Simulation summary

Na-doped SnSe (10^20.2 cm⁻³) grown at 700 °C with an anion share of 0.6
functional: VASP (PBEsol with hybrid band edges)
remark: in holes, at the solubility limit
base-10 logarithm of the doping limit per cm³: 20.29

Nb-doped WS₂ (10^18.15 cm⁻³) grown at 575 °C with an anion share of 0.7
functional: HSE06 defect energies with mass action
remark: in holes, at the solubility limit
base-10 logarithm of the doping limit per cm³: 19.64

hexagonal 4H-SiC with Al at a doping level of 10^19.3 cm⁻³ (growth conditions: 2000 °C, anion share 1)
functional: HSE06 defect energies in mass action
remark: in holes, at the solubility limit
base-10 logarithm of the doping limit per cm³: 19.03